crystal & case & theory & remark & IR intensity per cell with the field normal to the surface [km/mol] \\
\hline
adsorbate-free Si(001)-(2x1) & band of the wag of PH2 bonded to Si (one mode per cell) at the reacting site after the step PH3(g) → PH2* + H* (at the two atoms of one dimer (bare Si and bare C)), cell area 2.4 nm² & r²SCAN+rVV10 & not checked against measurements; this method's intensities are noisy on Si and Ge, and weak ones by twofold or more; the product may have lower forms & 0.0 \\